DFT results

MACE-MPA-0+D3(BJ) (machine-learned potential) run on WMoSTe2Se in Pmn21, +3.6% biaxial strain in the (010) plane, other dimensions held finished: energy relative to the unstrained cell = 30.92 meV/atom, mean in-plane stress, positive in tension = 6.055 GPa
rev-vdW-DF2 run on rhombohedral Pb4Sb2S5Te2 in R-3m, uniaxially strained by -2.4% along [1-100], zero transverse strain finished: energy relative to the unstrained cell = 4.713 meV/atom, uniaxial stress, positive in tension = -2.255 GPa
MACE-MPA-0+D3(BJ) (machine-learned potential) run on trigonal Mo2S3Se in P3m1, uniaxially strained by +1% along [1-100], zero transverse strain finished: energy relative to the unstrained cell = 1.513 meV/atom, uniaxial stress, positive in tension = 2.626 GPa
AM05 run on orthorhombic SnGeO4 in Cmmm, under uniaxial strain of +1% in the [100] direction finished: energy relative to the unstrained cell = 1.048 meV/atom, uniaxial stress, positive in tension = 3.026 GPa
PBEsol run on Na4AgF3Br2 in Immm, +2% uniaxial strain along [010], other dimensions held finished: energy relative to the unstrained cell = 1.086 meV/atom, uniaxial stress, positive in tension = 0.915 GPa
LDA run on t-ZrO2, under uniaxial strain of +2% in the [110] direction finished: energy relative to the unstrained cell = 6.148 meV/atom, uniaxial stress, positive in tension = 9.106 GPa
Stillinger-Weber (force field) run on trigonal HgZnSe2 in P3m1, under uniaxial strain of +2% in the [0001] direction finished: energy relative to the unstrained cell = 2.047 meV/atom, uniaxial stress, positive in tension = 1.327 GPa
EAM (force field) run on Ag3CuAl8 in C222, -1.6% biaxial strain in the (001) plane finished: energy relative to the unstrained cell = 1.384 meV/atom, mean in-plane stress, positive in tension = -0.687 GPa
PET-MAD-S 1.6 (machine-learned potential) run on TiSnSe4, sheet, -1.6% biaxial strain in its plane finished: energy relative to the unstrained cell = 4.910 meV/atom, mean in-plane stress, positive in tension = -1.261 N/m
GFN1-xTB (tight binding) run on orthorhombic Sn3Ge3Si4 in Imm2, (100)-plane biaxial strain: +1.2% finished: energy relative to the unstrained cell = 2.702 meV/atom, mean in-plane stress, positive in tension = 1.402 GPa
PET-MAD-S 1.6 (machine-learned potential) run on Pt3PdGeSi3 in Pm, +1.6% biaxial strain in the (001) plane, other dimensions held finished: energy relative to the unstrained cell = 8.159 meV/atom, mean in-plane stress, positive in tension = 5.196 GPa
LAK run on trigonal SiGe in P3m1, (0001)-plane biaxial strain: +1.2% finished: energy relative to the unstrained cell = 3.992 meV/atom, mean in-plane stress, positive in tension = 2.358 GPa
r²SCAN+D3(BJ)-ATM run on trigonal Sn7Si in P3m1, (10-10) plane strained biaxially by +1.5%, remaining dimensions unchanged finished: energy relative to the unstrained cell = 5.129 meV/atom, mean in-plane stress, positive in tension = 1.599 GPa
PBEsol run on α-B in R-3m, uniaxially strained by +1.5% along [1-100], zero transverse strain finished: energy relative to the unstrained cell = 1.769 meV/atom, uniaxial stress, positive in tension = 6.809 GPa
GFN1-xTB (tight binding) run on orthorhombic WMo3S8 in Pmm2, shear strain of +5.4% between the [100] and [010] directions (remark: doubtful: it relaxed to a cell whose proportions differ from the given one's by over 8%) finished: energy relative to the unstrained cell = 1.163 meV/atom, shear stress = 0.338 GPa
rev-vdW-DF2 run on WMo3Se4Te4 in P-6m2, +2% biaxial strain in the (0001) plane, other dimensions held finished: energy relative to the unstrained cell = 9.697 meV/atom, mean in-plane stress, positive in tension = 3.356 GPa
SevenNet-l3i5 (machine-learned potential) run on tetragonal Li2FeTe2 in P-4m2, (001)-plane biaxial strain: +1% (remark: not the ground state) finished: energy relative to the unstrained cell = 0.586 meV/atom, mean in-plane stress, positive in tension = 0.368 GPa
PBEsol run on rhombohedral Y2CoAgBi2 in R3m, (0001)-plane biaxial strain: -2% finished: energy relative to the unstrained cell = 9.004 meV/atom, mean in-plane stress, positive in tension = -3.126 GPa
GFN1-xTB (tight binding) run on Ga3AlN4 in Amm2, +2% uniaxial strain along [010] finished: energy relative to the unstrained cell = 2.226 meV/atom, uniaxial stress, positive in tension = 2.763 GPa
PET-OMat-S (machine-learned potential) run on delafossite CuInO2 in R-3m, -1% biaxial strain in the (0001) plane finished: energy relative to the unstrained cell = 1.569 meV/atom, mean in-plane stress, positive in tension = -1.793 GPa
EAM (force field) run on hexagonal TiMoCo4 in P-6m2, shear strain of +3.6% between the [0001] and [1-100] directions finished: energy relative to the unstrained cell = 2.409 meV/atom, shear stress = 1.632 GPa
PET-OMat-S (machine-learned potential) run on monoclinic In4N2PSb in Cm, (001)-plane biaxial strain: +1% finished: energy relative to the unstrained cell = 1.150 meV/atom, mean in-plane stress, positive in tension = 0.798 GPa
PET-MAD-S 1.6 (machine-learned potential) run on TaNb5N6 in C2/m, -2% biaxial strain in the (001) plane finished: energy relative to the unstrained cell = 16.22 meV/atom, mean in-plane stress, positive in tension = -12.46 GPa
SevenNet-0 (machine-learned potential) run on monoclinic In3Ga2AlN6 in Cm, under uniaxial strain of -0.5% in the [001] direction finished: energy relative to the unstrained cell = 0.177 meV/atom, uniaxial stress, positive in tension = -0.834 GPa
PBE run on ZnGeO3 ilmenite, under uniaxial strain of +1% in the [1-100] direction finished: energy relative to the unstrained cell = 0.610 meV/atom, uniaxial stress, positive in tension = 2.005 GPa
PBEsol run on orthorhombic ScPb2TaO6 in Pmm2, (001)-plane biaxial strain: +0.5% finished: energy relative to the unstrained cell = 0.455 meV/atom, mean in-plane stress, positive in tension = 1.234 GPa
CHGNet 0.3.0 (machine-learned potential) run on CrPCl, sheet, +2% uniaxial strain in its plane, at right angles to a shortest lattice vector finished: energy relative to the unstrained cell = 0.759 meV/atom, uniaxial stress, positive in tension = 0.226 N/m
MACE-MPA-0 (machine-learned potential) run on rhombohedral In4PAs3 in R3m, under uniaxial strain of +1.2% in the [11-20] direction finished: energy relative to the unstrained cell = 0.785 meV/atom, uniaxial stress, positive in tension = 0.723 GPa
SevenNet-l3i5 (machine-learned potential) run on orthorhombic Sr2RuO2S2 in Imm2, (001)-plane biaxial strain: -1% finished: energy relative to the unstrained cell = 2.037 meV/atom, mean in-plane stress, positive in tension = -1.891 GPa
r2SCAN run on Al2NP in R3m, +1% uniaxial strain along [1-100], other dimensions held finished: energy relative to the unstrained cell = 0.932 meV/atom, uniaxial stress, positive in tension = 2.114 GPa
PET-OMat-S (machine-learned potential) run on SiO2 in Cc, +3.6% shear strain between [100] and [010] finished: energy relative to the unstrained cell = 1.694 meV/atom, shear stress = 0.963 GPa
PBEsol run on α-CsPbBr3, shear strain of +5.4% between the [110] and [001] directions finished: energy relative to the unstrained cell = 1.500 meV/atom, shear stress = 0.222 GPa